Computed values

With GGA-PBEsol, we obtain for the bcc Mo Σ11 (332)[1-10] symmetric tilt grain boundary containing Ar (one solute atom per 0.93 nm²) (remark: the same calculation in r2SCAN missed its lab check) a segregation energy at the most stable site, relative to a substitutional site in bulk Mo (negative = favorable segregation) of -1.51 eV.